First-principles data

Cl6Li2RbY (R-3, no. 148); HSE06; lowest optical phonon at the zone centre (negative if imaginary): 46.01 cm⁻¹
Cs2WO4 (I-42m); HSE06; formation energy: -2.17 eV per atom
HfN4TiZr2 (Pmm2, no. 25); rev-vdW-DF2; density of states within about 0.2 eV of the Fermi level: 0.296 states/eV per atom
Ag2AuSc (P4mm, no. 99); r²SCAN+SOC; volume: 18.3 Å³ per atom
Li2MgGeS4 (I-4); r2SCAN; formation energy: -1.22 eV per atom
GeO8SiTi2 (I-4m2, no. 119); HSE06; formation energy: -2.59 eV per atom
Cd2In6O12Sr2Te (Fmm2, no. 42); PBEsol; formation energy: -1.51 eV per atom
SrZrSi2O7 (Cmcm); r²SCAN+D3(BJ); formation energy: -3.32 eV per atom
polar orthorhombic HfO2 (Pca2_1, no. 29), +0.5% uniaxial strain along [100]; HSE06; computed band gap: 6.09 eV [lab value: unstrained HfO2 (phase not stated): band gap = 5.78 eV]
KMg4Sb3 (P4/mmm, no. 123); LDA; elastic constant C44: -0.16 GPa
Cr4HfNb (F-43m, no. 216); HSE06; volume: 14.0 Å³ per atom
PPd5Zn (P4/mmm, no. 123); PBEsol; lowest optical phonon at the zone centre (negative if imaginary): 83.45 cm⁻¹
CoH6Lu (R-3m, no. 166), on the lattice of LaCoH6; HSE06+BSE (remark: doubtful); binding energy of the lowest direct exciton: 0.634 eV
Nb6TaZn (Pm-3, no. 200); r2SCAN; density: 9.398 g/cm³; mean distance to the nearest neighbour: 2.676 Å; lattice constant a: 5.217 Å; mean distance from the Zn site to its 12 nearest neighbours: 2.919 Å
Mo3GaC2 (P63/mmc); r2SCAN; volume: 12.4 Å³ per atom
L12 FePd3 (Pm-3m, no. 221), +3% biaxial strain in the (110) plane; OFR2; volume: 14.6 Å³ per atom